We ran r2SCAN+rVV10 on Ag₂Ba₃ in I4/mmm, No. 139 and found that its ωp (maximum over directions) is 3.51 eV.